Computed values

Calculations on Cu1 Ru1 Sr1 Zn1 (space group R3m, #160) with r2SCAN meta-GGA yield a volume of 21.2 Å³ per atom. With HSE06+D3, we obtain for C4H10N4O2 (space group P-1) (at 1 GPa) (remark: doubtful: the cells may differ in a second way, such as a distortion that only some of them made, so their differences needn't come from the stated change) a calculated band gap of 6.26 eV. With HSE06 hybrid DFT, we obtain for C7 Cr3 Mo3 N5 W6 (space group P1, #1) (-0.5% biaxial strain in the (001) plane) a calculated band gap of 0.00 eV. Calculations on Hf1 O8 Si3 (space group C2/m, #12) with r2SCAN meta-GGA yield a density of 6.108 g/cm³, a mean distance to the nearest neighbour of 1.805 Å, a lattice constant a of 8.555 Å, a lattice constant b of 5.719 Å, a lattice constant c of 4.346 Å and a β of the conventional cell of 92.37 °.